Computed values

amorphous phase of InGaZnO4 (270 K/ps quench), O atom (of a hydroxyl; neighbours Ga at 1.89 Å (which has 5 O), In at 2.27 Å (6 O), Ga at 2.31 Å (5 O); H at 1.002 Å; 1.0 Å from the defect) at interstitial H (charge +1; as a hydroxyl; nearest metals Ga at 2.5 Å, Ga at 2.6 Å, Ga at 2.7 Å, In at 2.8 Å and Zn at 2.8 Å), 1 eV broadening applied, energy calibrant: measured ZnO peak | LAK with a full core hole on r2SCAN geometries (remark: such values missed their lab check; a learned potential made the glass) | O K-edge absorption onset at a cross section of 0.25 Mb: 533.91 eV | O K-edge XAS intensity-weighted average energy (IWAE, 528–548 eV): 539.59 eV | O K-edge XAS peak position (1st of 2 peaks): 535.5 eV | O K-edge photoabsorption peak location (no. 2 of 2): 538.9 eV